Crystal	Space group	Case	Functional	Remark	Result	observed
paraelectric hexagonal MnScO3	-	-	LDA	-	DOS near E_F (about ±0.2 eV) 0.139 states/eV per atom; spin polarization near the Fermi level -29.98 %; largest local spin magnetic moment μ_spin 2.895 μB	MnScO3 (hexagonal YMnO3 type, P63cm): ordered moment 4 μB (for Mn, approximate, neutron diffraction)
ordered PbZr0.5Ti0.5O3	#87	-	r²SCAN+rVV10	doubtful	CBM effective mass 0.84 m₀	-
Li3Fe3PtO8 (lithium iron platinum oxide)	#166	-	r2SCAN	not the ground state	largest local spin magnetic moment μ_spin 4.113 μB	-
VPb2 intermetallic	#180	-	optB86b-vdW	doubtful: it includes the strain energy of another functional's geometry	formation enthalpy 0.6 eV atom⁻¹	-
NiSi3P4	#121	at 6 GPa	PBEsol	-	calculated minimum direct energy gap 0.510 eV	-
RuCoAl2	P4/mmm	-	revPBE	-	DOS near E_F (about ±0.2 eV) 0.542 states/eV per atom; mean magnitude of the group velocity on the Fermi surface 3.995 10⁵ m/s	-
In2SeS	R3m	at 6 GPa	LDA	-	calculated energy gap 0.7 eV	-
ScNbSi4 (scandium niobium silicide)	#139	-	PBEsol	-	crystal density 4.042 g/cm³; mean nearest-neighbour distance 2.589 angstrom; lattice parameter a 5.090 angstrom; c-axis lattice parameter 7.934 angstrom; average distance from the Si site to its 9 nearest neighbors 2.721 angstrom	-
TiOF	R-3m	+1% biaxial strain in the (0001) plane, other dimensions held	PBEsol	-	mean nearest-neighbour distance 2.091 angstrom; min. O–1NN distance 2.015 angstrom; distance from oxygen to the furthest atom in its first coordination sphere 2.059 angstrom	-
PdAgAl4 intermetallic	#123	-	PET-OMat-S (machine-learned potential)	-	shear modulus (VRH average) 37.40 GPa; polycrystalline Young's modulus (Hill) 98.45 GPa; stiffness matrix element C11 162.1 GPa; stiffness matrix element C12 26.33 GPa; stiffness matrix element C13 78.61 GPa; stiffness matrix element C33 112.4 GPa	-
Mn3Fe3Sn2 intermetallic	#187	-	PBE	-	DOS near E_F (about ±0.2 eV) 0.895 states/eV per atom; spin polarization near the Fermi level 5.76 %; largest local spin magnetic moment μ_spin 2.042 μB	-
TaNb5N6	P-6m2	at 20 GPa	PBEsol	-	DOS near E_F (about ±0.4 eV) 0.197 states/eV per atom	-
GePb2C3	#156	-	MACE-MPA-0 (machine-learned potential)	doubtful: it includes the strain energy of another functional's geometry	formation enthalpy 0.9 eV atom⁻¹	-
YScInN3 (yttrium scandium indium nitride)	#156	-	PBEsol	-	wavenumber of the lowest-lying optical phonon at the Brillouin zone centre (negative if imaginary) 104.2 cm⁻¹; orientationally averaged electronic relative permittivity ε_r,∞ 9.384; directionally averaged long-wavelength refractive index 3.063	-
ordered PbSe0.5Te0.5	#123	-	PET-OMAD-S (machine-learned potential)	without LO-TO splitting	top zone-centre optical mode 83 cm⁻¹	-
PdAuAg6 intermetallic	#123	uniaxial strain ε = -3% along [001]	r2SCAN	-	average volume per atom 17 Å^3/atom	-